Simulation summary

With PBE+U, we obtain for orthorhombic RbFeTlF6 in #74 a net magnetic moment of 0.00 μB/atom.
Calculations on MnZn3 in P4/mmm (+2.25% biaxial strain in the (100) plane) with GGA-PBE yield a net magnetic moment of 0.00 μB/atom.
Calculations on tetragonal Fe3CoMnNi in #99 (+2.4% shear deformation between [001] and [110]) with optB88-vdW (remark: doubtful) yield a net magnetic moment of 0.86 μB/atom.
With GGA-PBEsol, we obtain for Fe2Co3Pt3 in P4mm (+1% uniaxial strain along [100]) a net magnetic moment of 1.45 μB/atom.
In experiments on FeF2 (amorphous), the saturation moment per atom is 1.3 μB (film, approximate; saturated at high field, below 21 K, magnetization). Calculations on rutile FeF2 in #136 (-0.5% [001] uniaxial strain) with GGA-PBE yield a net magnetic moment of 0.00 μB/atom.
Calculations on hexagonal Mn3Co3AsSbP in #174 with r²SCAN yield a net magnetic moment of 1.36 μB/atom.
With PBE+U, we obtain for In2Ni2Ga2O9 in Pbam a net magnetic moment of 0.13 μB/atom.
With DFT-LDA, we obtain for tetragonal FeNiO2 in #123 a net magnetic moment of 1.36 μB/atom.
With r2SCAN+rVV10, we obtain for trigonal CrMnSb2 in #164 a net magnetic moment of 1.68 μB/atom.
Calculations on trigonal CoPt2Ni in #156 (-3% isotropic strain within the (0001) plane) with DFT-LDA yield a net magnetic moment of 0.76 μB/atom.
With MS2, we obtain for MgCu3O4 in P-43m a net magnetic moment of 0.37 μB/atom.
Calculations on monoclinic FeCo2Ni in #10 with DFT-LDA yield a net magnetic moment of 1.59 μB/atom.